## ordered HgS$_{0.4}$Se$_{0.4}$Te$_{0.2}$ (space group #44)
SevenNet-l3i5 (machine-learned potential) results
lowest optical phonon at the zone centre (negative if imaginary): 18.29 cm⁻¹

## strontium titanate (SrTiO$_3$) (space group #160)
PBEsol results
lowest optical phonon at the zone centre (negative if imaginary): 77.18 cm⁻¹